Simulation summary

Ga2In2S3Se [R3m, No. 160] by SevenNet-0+D3(BJ) (machine-learned potential) -> softest optical mode frequency at q = 0 (negative if unstable) 18.76 1/cm